{"formula": "Mg3ScNi4", "sg": "P4/mmm, tetragonal", "xc": "GAM", "remark": "doubtful: it includes the strain energy of another functional's geometry", "formation energy per atom [eV per atom]": -0.16}